Simulation summary

- cubic BN, La_B, neutral charge state: DFT (r2SCAN) distance from La to N (the 4 nearest N) 2.05 Å, stretching force constant between La and N (the 4 nearest N) 22.0 eV/Å²